First-principles data

Within HISS, near-interface Zn_Hf in an a-HfO2/a-InGaZn4O7 stack (at a depth of 5.9 Å in amorphous HfO2 from interface 1, 6-fold coordinated by O) (remark: one site in one model; includes a wider rearrangement of the stack; involves a charge at which the stack's own anions bond to each other; not converged with the cell's size; the same calculation in HSE06 missed its lab check) is found to have a transition level above valence band of amorphous InGaZn4O7 (0/-2) of 2.20 eV.

Within HSE06, near-interface N_O in an a-Al2O3/a-InGaZn4O7 stack (6.4 Å into the a-InGaZn4O7 from interface 1) (remark: one site in one model; a metastable level; includes a wider rearrangement of the stack; this method missed its lab check) is found to have a transition level above valence band of amorphous InGaZn4O7 (+4/+3) of 1.19 eV.